Calculated properties

* non-crystalline InGaZnO<sub>4</sub>, O atom (neighbours In at 2.10 Å (which has 5 O), In at 2.22 Å (6 O), In at 2.24 Å (5 O), In at 2.39 Å (6 O)), sample 2, generated by quenching, no defect introduced: LAK ΔSCF on r2SCAN geometries (remark: not checked against measurements; a learned potential made the glass) oxygen 1s core-level binding energy minus its mean value in the film without defects 0.22 eV
* alpha-quartz silica, Cr<sub>Si</sub> defect, charge -1, spin 3/2, about C2 symmetry, nucleus: Si with 4 O at 1.57 to 1.63 Å, 3.2 Å from the atom with the most spin, mean of 2 alike: r2SCAN on HSE06 geometries spin density integrated over the atom's Voronoi cell 0.010 electrons